Task: estimate the DFT (r2SCAN) result for C6H3I2NTe3 (space group P-1, No. 2) (remark: doubtful: it includes the strain energy of another functional's geometry).
Answer: ΔE_f 0.27 eV/atom

Task: estimate the DFT (PBEsol) result for V4Fe5Ga (space group P4/mmm, No. 123).
Answer: ΔE_f -0.23 eV/atom

Task: estimate the PET-OMat-S (machine-learned potential) result for NaLiCa2Br6 (space group R3, No. 146).
Answer: ΔE_f -1.97 eV/atom

Q: What does rev-vdW-DF2 give for Hf3Ti2Se7Te3 (space group P3m1, No. 156)?
A: The ΔE_f is -1.10 eV/atom.

Task: estimate the PET-OMat-S (machine-learned potential) result for Pt3SiGe4 (space group Pm).
Answer: ΔE_f -0.27 eV/atom

Task: estimate the DFT (LDA) result for GeSb2S2Te2 (space group Imm2, No. 44).
Answer: ΔE_f -0.12 eV/atom

Q: What does PET-MAD-S 1.6 (machine-learned potential) give for B2PSb (space group Pmc21)?
A: The ΔE_f is 0.02 eV/atom.

Task: estimate the DFT (PBEsol) result for V5AgC2 (space group Immm).
Answer: ΔE_f -0.26 eV/atom